Formula; Symmetry; Theory; Real dielectric function ε1(633 nm); Imaginary part of the dielectric function at 633 nm
Mo1 Pt6 Rh1; No. 12; DFT-r2SCAN; -25; 39
As1 Au1 Sb2; No. 25; DFT-r2SCAN; -17; 37
MgAuIn; F-43m; DFT-r2SCAN; -17; 5.4
Hf2 In1 Sb3; No. 115; DFT-r2SCAN; 9.6; 14
Y4SnBi3; Pm-3m; r2SCAN+rVV10; 5.4; 9.4
Pr2 Rh3 Si1; No. 166; DFT-r2SCAN; 0.02; 25
Rh2MnIn; P4/mmm; DFT-r2SCAN; 0.80; 17
Cu1 Ni2 Rh1; No. 139; DFT-r2SCAN; -17; 28
Ag10 Sr1 Zn2; No. 69; DFT-r2SCAN; -19; 7.8
Y5CTe5; C2/m; r2SCAN+rVV10; 11; 5.2
Al1 Au5 Pd2; No. 55; DFT-r2SCAN; -8.2; 12
Fe1 Ir2 Rh1; No. 123; DFT-r2SCAN; -22; 40
Ir3 Rh1 Ti4; No. 139; DFT-r2SCAN; 14; 26
Ge4 In1 Pd3 Sr2; No. 115; DFT-r2SCAN; -5.0; 13
Hf1 In6 Mg5; No. 71; DFT-r2SCAN; -15; 28
Ir1 Se8 Ti3; No. 166; r2SCAN+rVV10; 5.3; 13
Ga1 Sr4 Zn1; No. 123; r2SCAN+rVV10; -8.8; 8.8
Ba1 Ge2 Ni1 Pt1; No. 119; DFT-r2SCAN; -4.5; 9.1
Rh1 Y2 Zn6; No. 164; DFT-r2SCAN; -5.7; 20
La2Pd8P; Amm2; DFT-r2SCAN; -1.7; 25
Ir1 Nb14 Rh1; No. 65; DFT-r2SCAN; -12; 28
Si1 Te1 Ti1; No. 129; r2SCAN+rVV10; 9.3; 17
B1 Hf2 Pt2 Rh4; No. 139; DFT-r2SCAN; 8.1; 22
B1 Ga2 Ni6; No. 225; DFT-r2SCAN; -9.4; 16